GaPt₄Pu₂Si₃ [P4̄m2, tetragonal] by r²SCAN → electrons per atom (filled shells, Pu 6d) 2.5, band centre from the Fermi level (filled shells, Pu 6d) -3.57 eV, electrons per atom (filled shells, Pu 5f) 5.3, band centre from the Fermi level (filled shells, Pu 5f) -1.10 eV, electrons per atom (filled shells, Pt 5d) 8.9, band centre from the Fermi level (filled shells, Pt 5d) -4.27 eV
double perovskite UCaSr₂O₆ by r²SCAN → elastic constant (C46) -3.7 GPa